crystal; case; method; remark; result
a-SiO₂ with an OH site density of 4.1 sites/nm²; "reaction O-H* + MoO2Cl2 → O-MoO2Cl* + HCl at a full inhibitor layer of CF3COOH (bound by CF3COOH + OH* → C2O2F3* + H2O; 3.4 per nm²), less one molecule per cell,, surface cell area 1.45 nm², p = 10 Pa"; transition-state theory on r2SCAN+rVV10; "not checked against measurements; one patch of a glass that a learned potential made; the slab has a lower form; with estimated vibrations"; "Arrhenius activation energy E_a with the adsorbed state as initial state, T = 400 °C 0.86 eV; log10(A / s⁻¹) for the reaction from the adsorbed state at 400 °C 11.5; log k (base 10, k in s⁻¹) for the surface reaction from the adsorbed state at 400 °C 5.1; decadic logarithm of the reverse reaction rate constant, k in s⁻¹, at 400 °C 8.9; log10 of the reaction probability at 400 °C -7.0"
reaction Ir(acac)3* + H* → Ir(acac)2* + Hacac* on Ir(211); Hacac: acetylacetone (enol), acac: acetylacetonate; optB88-vdW//rev-vdW-DF2; "the same calculation in rev-vdW-DF2 missed its lab check; the path may rise further; only an estimate, as no saddle converged"; E_act vs. separately adsorbed reactants 2.12 eV
CHCHC on I-precovered Rh(111) (3.0 I/nm²); periodic surface cell of 1.01 square nanometres; rev-vdW-DF2; this method missed its lab check on clean surfaces; "E_f (vs. CH₄(g), H₂(g)) 3.26 eV; ΔE_ads relative to the clean surface (positive = weaker adsorption) 0.15 eV"
AlMe3 adsorbed on fluorinated bixbyite In2O3(111), with 3.4 bridging F per nm²; adsorbed without dissociation, 0.56/nm²; RPA@PBEsol//r2SCAN+rVV10; "not checked against measurements; counts from the monomer, though the vapour can be largely dimers; at best metastable, as a reacted form is lower in r2SCAN+rVV10"; electronic adsorption energy ΔE_ads, exothermic negative -1.69 eV
gaseous [Mo(OMe)5]2; -; r2SCAN-D4//PBE0-D3(BJ); a ground state's spin is unsure; E(S = 1) − E(S = 0) 0.9 kJ mol⁻¹
w-AlN with 12.5% Zr and 4.17% compensating vacancies on the cation sublattice; zero external stress, random alloy modelled by one Al₄₀Zr₆N₄₈ SQS; r2SCAN+rVV10; -; "average Bader charge of Al 2.50 e; average Bader charge of Zr 2.32 e; average Bader charge of N -2.37 e"
Si; substitutional gadolinium dopant (Gd(Si)), each chemical potential set to the energy per atom of the pure element; HSE06 hybrid DFT; "not converged with the cell's size; the guest's 4f shell is frozen; not checked against measurements"; "defect formation energy with E_F halfway between the VBM and CBM 2.57 eV; most stable charge state with the Fermi level at midgap 0.00 e; energy of formation for net charge +1 with the electron chemical potential at the VBM 2.12 eV; energy of formation for net charge 0 with the electron chemical potential at the VBM 2.57 eV"
a-InGaZnO₄ cooled at a rate of 270 × 10¹² K/s; O atom (bonded to 2 In, 1 Ga and 1 Zn at 1.89 to 2.24 Å), quenched, defect-free, sample ID 8; LAK on r2SCAN geometries; "such values missed their lab check; a learned potential made the glass"; ¹⁷O quadrupolar coupling constant C_Q -3.08 MHz
gaseous NbMe2⁻; quintet, anion of: dimethylniobium; ωB97X-D3(BJ); a ground state's spin is unsure; "distance from the niobium centre to a ligand carbon atom 2.236 Å; C-Nb-C bond angle 118 degrees"
gas-phase dissociative ionization e⁻ + CoCp(C2H4)2 → Co(C2H4)2⁺ + Cp + 2 e⁻; -; PBE0-D3(BJ)//ωB97X-D3(BJ); not checked against measurements; thermodynamic threshold energy at 0 K 8.58 eV
Pt_3 adsorbed on the (2×2) O(hcp)/Ru(0001) surface at 0.25 ML O coverage; putative global minimum, unreacted with the surface; RPBE; "the same calculation in r2SCAN+rVV10 missed its lab check; rests on an intact structure that is metastable against reacting with the surface"; energy cost of splitting off one atom as an isolated adatom 0.53 eV
amorphous Al2O3 with 7.2 OH per nm²; "surface Al atom (bonded to 4 O, and to O of the adsorbate; 1.2 Å below the adsorbate-free surface's top heavy atom) beside adsorbed atomic O, coverage 0.90 per nm²"; r2SCAN on r2SCAN+rVV10 geometries; "one small patch, and a learned potential made the glass; the surface is metastable, as it has a lower form; at best metastable, as a reacted form is lower; a bond of the surface opens"; "atoms-in-molecules (AIM) charge on Al in the ground state 2.50 e; q_Bader(Al) with the core hole (hole charge included) 2.96 e"